Simulation summary

According to GGA-PBEsol, the (11-20) surface of Co3NiAl3 [R3m] (5.3 Å thick film) has a mean nearest-neighbor separation of 2.356 Å, a film thickness (nucleus to nucleus) of 4.457 Å and a minimum distance between any two atoms of 2.296 Å. According to GGA-PBEsol, W2Mo5C7 [P-6m2] has a DOS within ~0.4 eV of E_F of 0.212 states/eV per atom, a G_Hill of 271.2 GPa, a Hill Young's modulus E_H of 658.4 GPa, an elastic constant C11 of 682.1 GPa, an elastic constant C12 of 220.9 GPa and an elastic constant C13 of 186.9 GPa.